Calculated properties

| formula | system | method | remark | q_stable at E_F = E_VBM of orthorhombic Hf0.5Zr0.5O2 [e] | q_stable at E_F = E_CBM of orthorhombic Hf0.5Zr0.5O2 [e] |
|---|---|---|---|---|---|
| interstitial O near the interface of orthorhombic Hf0.5Zr0.5O2(100) on amorphous SiO2 | 3.0 Å into the orthorhombic Hf0.5Zr0.5O2 from interface 2, bonded to 1 Hf + 2 Zr at charge +1, bonded to 1 Hf + 2 Zr at charge -2 | r²SCAN | one site in one model; shallow levels aren't counted; includes a wider rearrangement of the stack; the defect moves or rebonds away from this site; its depth differs with its charge | 1 | -2 |
| interstitial H near the interface of orthorhombic Hf0.5Zr0.5O2(100) on amorphous Al2O3 | 1.4 Å into the orthorhombic Hf0.5Zr0.5O2 from interface 1, bonded to 1 O + 1 Zr at charge +1, bonded to 2 Hf + 1 Zr at charge -2 | r²SCAN | one site in one model; shallow levels aren't counted | 1 | -1 |